DFT (r2SCAN) predicts that CuTlInGa3 (space group P4/nmm) (spin polarization neglected) has a formation enthalpy of -0.02 eV atom⁻¹.